substitutional Hf at the Ir site 0.8 Å below the Si-terminated IrSi(011) surface, axes chosen so that b < a < c / BEEF-vdW on rescaled rev-vdW-DF2 geometries (remark: the same calculation in rev-vdW-DF2 missed its lab check on pure metals; reference state: a whole plane shifted sideways, so it may depend on the slab's size) / segregation energy (from the like site 3.5 Å deep, negative if this site is favored) 0.17 eV
BN (F-43m), As on B's site at the intrinsic stacking fault on (111), charge 0 / r2SCAN meta-GGA (remark: not checked against measurements; a lower structure may be missing) / segregation energy (on the site nearest the fault plane, negative if bound) -0.203 eV / change in the fault energy per 1% of sites (estimated for a dilute random solution) 4.3 mJ/m²